Computed values

According to PBEsol ΔSCF on r2SCAN+rVV10 geometries, a surface O atom (bonded to H and Al, and to Nb of the adsorbate; donating 2 H bonds to O; 0.4 Å above the adsorbate-free surface's top heavy atom) beside intact adsorbed NbF5 on hydroxyl-terminated α-Al2O3(0001) at a bridging OH coverage of 15.3 nm⁻² (surface concentration Γ = 0.73 nm⁻²) (remark: its lab check passed, but had no case like this; a bond of the surface opens) has an O 1s core-electron binding energy (CEBE) from the adsorbate-free substrate's vacuum level on a scale anchored to one measured line of 536.32 eV and an O 1s core-level shift with respect to the substrate line of 1.98 eV.
At the PBEsol ΔSCF on r2SCAN+rVV10 geometries level, a surface O atom (bonded to H and Hf, and to Mo of the adsorbate; 1.9 Å below the adsorbate-free surface's top heavy atom) beside intact adsorbed MoO2Cl2 on a-HfO2 functionalized with OH at 6.7 groups/nm² (surface concentration Γ = 0.84 nm⁻²) (remark: its lab check passed, but had no case like this; one small patch, and a learned potential made the glass) shows an O 1s core-electron binding energy (CEBE) from the adsorbate-free substrate's vacuum level on a scale anchored to one measured line of 536.31 eV and an O 1s core-level shift with respect to the substrate line of 1.80 eV.